{"compound": "N dangling bond (back-bonded to two Si) near the nitrided SiO2/Si(001) interface", "system": "1.9 Å into the amorphous SiO2 from interface 2, total charge -1, reaction: N-H + H in a bond of the channel → bare N + H2", "method": "HSE", "remark": "one path at one site in one model; the bonds that change differ from those named; not checked against measurements", "energy of the initial state relative to the neutral dangling bond alone, H2 in the gas and an electron at the conduction edge of Si [eV]": -1.55, "energy of the transition state relative to the neutral dangling bond alone, H2 in the gas and an electron at the conduction edge of Si [eV]": -0.32, "energy of the final state relative to the neutral dangling bond alone, H2 in the gas and an electron at the conduction edge of Si [eV]": -0.44}
{"compound": "Si4O5N2 on Si(001)", "system": "Si dangling bond (backed by three Si, a centre of the Pb family) near the interface, 0.9 Å into the Si from interface 1, total charge -1, reaction: Si-H + H in a bond of the channel → bare Si + H2", "method": "HSE", "remark": "one path at one site in one model; the bonds that change differ from those named; this method missed its lab check", "energy of the initial state relative to the neutral dangling bond alone, H2 in the gas and an electron at the conduction edge of Si [eV]": 0.13, "energy of the transition state relative to the neutral dangling bond alone, H2 in the gas and an electron at the conduction edge of Si [eV]": 0.86, "energy of the final state relative to the neutral dangling bond alone, H2 in the gas and an electron at the conduction edge of Si [eV]": 0.58}